formula	symmetry	case	functional	remark	result
Mg2AlNb6C3	Cm, no. 8	-	HSE06	-	density of states within about 0.4 eV of the Fermi level 0.337 states/eV per atom; shear modulus (Hill average) 95.91 GPa; Young's modulus (Hill average) 238.4 GPa; highest zone-centre vibration of the computed cell 669.5 cm⁻¹; Poisson's ratio (Hill average) 0.243; longitudinal speed of sound in a polycrystal 6.817 km/s
PtNi3GeSi3	R3, no. 146	neutral point defect V(Pt), 32-atom cell, from the pure elements	mBEEF	doubtful: it includes the strain energy of another functional's geometry	defect formation energy 1.52 eV
Zn3Ga2Se6	R3	B substituting for Zn, 1 in 9	r2SCAN+D3(BJ)-ATM	-	substitution energy 3.40 eV
Ti2Pt3S5Se5	P3m1, no. 156	neutral point defect V(S) (site 2 of 5), 45-atom cell, from the pure elements	r2SCAN+D3(BJ)	-	defect formation energy 2.04 eV
TaNb2Al	P4/mmm	(110) surface, 9.5 Å film	rev-vdW-DF2	-	density of states within about 0.2 eV of the Fermi level 0.961 states/eV per atom
(110)-oriented Ga2SiS surface	I-42d, no. 122	9.8 Å film	HSE06	-	theoretical smallest direct gap 1.533 eV
Ba3Sb2P	P-62m, no. 189	-	mBEEF	doubtful: it includes the strain energy of another functional's geometry	energy of formation -1.18 eV/atom
Ba2Sn2S3O3	Fmmm, no. 69	-	PBEsol	doubtful: the cell and its end members may not have kept one structure	energy of mixing from BaSnO3 and BaSnS3 in the Pm-3m structure 130.7 meV/atom
NbAu2	I4/mmm, no. 139	-	LDA	-	density of states within about 0.4 eV of the Fermi level 0.697 states/eV per atom
Pt3Ni7	Pmm2, no. 25	-	SOGGA	-	density of states within about 0.4 eV of the Fermi level 1.514 states/eV per atom; spin polarisation near the Fermi level -48.17 %; largest spin moment on one atom 0.680 μB
LiLaC2O6	C2/c, no. 15	neutral point defect Li(La), 40-atom cell, from the pure elements	r2SCAN+rVV10	-	defect formation energy 10.10 eV
NaTmS2	R-3m, no. 166	-	r2SCAN	-	density of states within about 0.4 eV of the Fermi level 0.501 states/eV per atom; spin polarisation near the Fermi level -89.98 %; largest spin moment on one atom 1.843 μB